Crystal  Space group  Method  Remark  Result
monoclinic Ca2LaTaO6  C2/m, monoclinic  HSE06  -  ΔHf -3.21 eV/atom
rhombohedral SrRuZnH6  R3m, rhombohedral  PBE0  without LO-TO splitting  highest optical phonon frequency at Γ 1942 1/cm